Computed values

a shorted capacitor of polar (Pca21) ZrO2 (001) between Mo(110) electrodes, 8 cation planes thick, bcc Mo strained to fit the film, abrupt single-domain model, polarization counted from cubic fluorite, with 1/2 O removed and 1/2 F added for each outermost cation at its top interface, polarized away from the top interface, at the interface that the polarization points away from by r2SCAN+rVV10 (remark: not checked against measurements) => d(outermost film cations–first electrode plane) 2.87 Å, buckling of the interfacial electrode plane 0.37 Å, QTAIM charge per unit area on the closer half of the electrode 1.44 e/nm², mean Bader charge q_Bader of the film's outermost F -0.79 e, mean Bader charge q_Bader of the film's outermost O -1.26 e, maximum protrusion of film fluorine beyond the film's outermost cations 1.26 Å
tetragonal (P42/nmc) HfO2 with Sr on 6.25% of the cation sites and Nb on 12.5% of the cation sites, stress-free, one quasi-random Hf26Nb4Sr2O64 cell by r2SCAN+rVV10 (remark: this method missed its lab check; the tetragonal cell is distorted, and is tetragonal only on average; linear only in small fields; functionals disagree widely) => mean static dielectric constant at fixed strain 37.6, smallest eigenvalue of the static εr tensor at zero strain change 18.9, intermediate principal clamped static permittivity ε^S 44.4, ε_max^S (static, largest principal value) 49.3
adjacent substitutional niobium (on the tungsten site) and phosphorus (on the selenium site) in free-standing monolayer 2H-WSe₂ by rev-vdW-DF2 (remark: depends on the cell's size; not checked against measurements) => E_bind (> 0 is attractive) for neutral defects -0.05 eV
BN in F4̄3m, interstitial As atom, charge -1 by r2SCAN + T-matrix (remark: not checked against measurements; the defect's scattering is probably a little low; a charged defect's resonance can depend on the cell's size) => ν_res, lowest resonant scattering frequency of phonons, sharp or broad, from phase shifts 7.9 THz
the reactant complex of the gas-phase reaction Si(CH3)3(NHSi(CH3)3) + Si(NH2)(OSiH3)3 → Si(CH3)3(NH2) + Si(CH3)3(NHSi(OSiH3)3), singlet; second reactant: a molecular model of an amino group on oxide; surface modeled: silicon oxynitride by ωB97X-D3(BJ) => ΔS(298 K, 1 bar) relative to separated reactants -208.1 J/(mol K), net Hirshfeld charge on the first reactant moiety 0.03 e
monoclinic ZrO₂ in P2₁/c, Cl-for-O substitution adjacent to a C-for-O substitution, charge -2, spin 1/2, on the O site with 4 Zr at a mean 2.21 Å and the O site with 3 Zr at a mean 2.09 Å, about C1 symmetry, nucleus: Zr with 6 O at 2.11 to 2.28 Å and 1 Cl at 2.41 Å, with the most spin by HSE06 (remark: not checked against measurements) => ⁹¹Zr nuclear quadrupole coupling constant (NQCC) -24.2 MHz, asymmetry parameter η 0.45
Si(SiH₃)(OH)₂-H + HF + H₃O⁺ (aq), Si-H bond cleavage (Si cluster), 3 further explicit waters, etchant at 1 mol/L, its parts already together, associative path by r2SCAN-D4/SMD//B3LYP-D4 (remark: this method missed its lab check; the change with temperature is unreliable) => base-10 logarithm of the per-bond Eyring rate in s⁻¹ at 80 °C and a pre-associated etchant concentration of 1 mol L⁻¹ 4.1
CaF₂(111), reaction Ca(NMe2)* + F* → Ca vacancy + CaF(NMe2)(g) at a top Ca atom (originally bonded to 7 F), 1.52 nm² cell by ωB97M-V//r2SCAN+rVV10 (remark: not checked against measurements) => desorption energy of the volatile etch product 6.13 eV
cubic Y2O3 in Ia-3, Hf on Y's site next to interstitial H, charge -1, spin 1/2, on the Y site with 6 O at a mean 2.28 Å, about C1 symmetry, nucleus: Y with 6 O at 2.25 to 2.38 Å, 3.8 Å from the atom with the most spin by r2SCAN on HSE06 geometries (remark: hardly checked against measurements for such a metal; the orbital term is left out, and may be large; the isotropic part lacks core polarization) => ⁸⁹Y isotropic hyperfine coupling constant -29.3 MHz, axial component b of the ⁸⁹Y hyperfine tensor (where A∥ = a + 2b) -3.57 MHz
Li and Hf co-doped wurtzite AlN (8.33% and 16.7% of cation sites, respectively), stress-free, one quasi-random Al36Hf8Li4N48 cell, uniform polarization reversal through the layered hexagonal structure by r2SCAN+rVV10 (remark: not checked against measurements) => ferroelectric switching energy barrier 104.3 meV per formula unit, end-point energy difference of the switching path (final minus initial) at fixed dopant arrangement 3.2 meV per formula unit, half of the polarisation reversal 2P_s along the c-axis 119.7 μC cm⁻²
ordered Hf₀.₅Zr₀.₅O₂ in Pc, interstitial H atom adjacent to a F-for-O substitution, on the O site with 1 Hf + 2 Zr neighbours at a mean 2.11 Å, net spin 0 μB at charge 0 and 1 μB at charge -1 by HISS (remark: one charge is never the lowest (negative U); such values missed their lab check) => vertical optical ionization energy, electron to the conduction band, initial charge state -1 1.67 eV
threefold-coordinated Ge atom with one dangling bond and three O neighbours, near the interface between GeO₂ and Ge(111), 5.9 Å into the amorphous GeO2 from interface 2 by HSE06 (remark: one site in one model) => total spin moment in charge state -1 0.00 μB, closest-neighbor bond length of the Ge atom, to O, charge state -1 1.859 Å, net atomic charge on the Ge atom from IAO population analysis, charge state -1 0.83 e
O_i near the a-HfO₂/a-In₃GaZn₂O₈ interface, 0.3 Å into the amorphous In3GaZn2O8 from interface 2, bonded to 1 Hf + 1 In + 1 O at charge 0, bonded to 2 Hf + 1 In at charge -2, Fermi level at the VBM of amorphous In3GaZn2O8, against O2 molecules by HISS (remark: one site in one model; not checked against measurements) => defect formation energy in charge state 0 0.81 eV
Ge(100)-(2×1), with one H on each dimer atom, etch step (*Ge)2GeI2 → the surface without it + GeI2(g) (GeI2 leaving; once the site has reacted with 1 HI), 1.28 nm² cell by rev-vdW-DF2//r2SCAN+rVV10 (remark: r2SCAN+rVV10 missed its lab check on barriers; the saddle may be that of another motion) => activation energy Ea 1.16 eV, reverse activation barrier with respect to the adsorbed final state 0.08 eV, ΔE_overall (maximum of later-state minus earlier-state energy, incl. desorption) 1.84 eV
amorphous phase of InGaZnO₄ (270 K/ps quench), Zn atom (bonded to 3 O; to 4 O without the defect; 1.91 Å from the defect) at an O vacancy with one H 4.6 Å away (charge +1; as H on metal; the missing O was bonded to 1 In and 3 Zn; the metals nearest to the vacant site are Zn at 1.9 Å, Zn at 2.3 Å, In at 2.6 Å, Zn at 2.9 Å and Ga at 3.2 Å) by LAK on r2SCAN geometries (remark: such values missed their lab check; a learned potential made the glass; includes a lasting rearrangement of the glass) => ⁶⁷Zn quadrupolar coupling constant C_Q 51.2 MHz
β-Si₃N₄(0001) functionalized with NH₂ at 6.0/nm² and NH at 6.0/nm², gain peak (mostly the symmetric C-H stretch of CH2 bonded to two C) in the infrared difference spectrum (after less before, reacting groups only, field normal to the surface, 20 cm-1 line width) of the step N-H* + Ru(EtCp)(dmpd) → N-Ru(EtCp)* + Hdmpd (dmpd = 2,4-dimethylpentadienyl), 1.5 nm² cell by r2SCAN+rVV10 (remark: not checked against measurements; the product may have lower forms) => increase in IIR per cell, reported as one line of the same peak amplitude 19 km/mol
clean, distorted cubic TaN(100) surface, O atom (in ClMoO2; bonded to Mo, and to Ta of the surface; one of 2 alike) of the adsorbed product of the step MoO2Cl2 → MoO2Cl* + Cl*, coverage 0.65 per nm² by r2SCAN+rVV10 (remark: the thin slab distorts; the surface is metastable, as it has a lower form; the program warned about the relaxation's electronic state; the product may have lower forms) => bond distance R(O–Mo) 1.93 Å, O(adsorbate)-Ta(surface) bond distance 1.92 Å, vertical distance above the highest heavy atom of the adsorbate-free surface 1.4 Å
InAlP₂ (P-4m2) with a substitutional Ge concentration of 3.4×10²⁰/cm³ (3.12% of In lattice sites), ordered alloy, periodic array of neutral dopants, at the undoped r2SCAN lattice, no spin-orbit coupling by LAK on r2SCAN geometries (remark: not checked against measurements) => calculated host bandgap before doping 2.325 eV
gas-phase protolysis WH(NH2)Cp2 + NH3 → W(NH2)2Cp2 + H2 by transition-state theory with Eckart tunneling on r2SCAN-D4//ωB97X-D3(BJ) (remark: the same calculation in ωB97M-V missed its lab check on rates) => log10(k∞/cm³ molecule⁻¹ s⁻¹) at 100 °C -35.0, log10(k∞/cm³ molecule⁻¹ s⁻¹) at 200 °C -30.5, log10(k∞/cm³ molecule⁻¹ s⁻¹) at 300 °C -27.5, log10(k∞/cm³ molecule⁻¹ s⁻¹) at 400 °C -25.4
Si₂₈B₂₄N₅₄C₈H₁₀ model of amorphous SiBCN with 8 at.% hydrogen, reaction Si-N + HBr → Si-Br + H-N of one molecule with one Si-N bond, lowest found in a search over such bonds by rev-vdW-DF2 on r2SCAN+rVV10 geometries (remark: the same calculation in r2SCAN+rVV10 missed its lab check on reaction energies; the glass is a bond-switching model; this glass's gap and easiest reactions may be those of defects) => energy of reaction from the separated gas molecule and glass, negative when energetically favored -1.19 eV
Zn4SeS3 in P-43m, interstitial Ar, an ordered alloy by DD-RSH-CAM => Ar–Zn nearest-neighbour bond length for charge +2 2.65 Å, Ar–Zn nearest-neighbour bond length for charge 0 2.43 Å
initially bare amorphous Al2O3, after replacing 5.4 O per nm² by 2 Br each, 1.11 nm² cell by HSE06//r2SCAN+rVV10 (remark: a rebuilt layer, which a real surface needn't reach; one patch of a glass that a learned potential made; the slab may be too thin) => energy of the highest occupied electronic state in the slab's upper half, with the vacuum level at zero -8.15 eV, lowest unoccupied state in the upper half of the slab, referenced to the vacuum level -3.16 eV
amorphous mixed oxide of indium, gallium and zinc in the atomic proportions 3:1:1, In atom (bonded to 5 O; 3.63 Å from the defect) at interstitial H (charge +1; as a hydroxyl; nearest metals Ga at 2.4 Å, In at 2.6 Å, Ga at 2.6 Å, In at 2.9 Å and In at 2.9 Å) by LAK on r2SCAN geometries (remark: such values missed their lab check, which had only other elements; a learned potential made the glass) => quadrupole coupling constant C_Q of ¹¹⁵In 145 MHz
a free-standing (100) film of 6 cation layers cut from polar orthorhombic (Pca21) ZrO2, polar axis c, 1×2 cell, bare, doped with 1 Ti for Zr per 51 Å² cell, dopants in the middle layers by r2SCAN+rVV10 (remark: not checked against measurements; includes the doped film's leaving its phase) => average bond-vector change from doping in the 1-from-surface cation layer, both-face mean 0.26 Å, average bond-vector change from doping in the 2-from-surface cation layer, both-face mean 0.39 Å, average bond-vector change from doping in the 3-from-surface cation layer, both-face mean 0.44 Å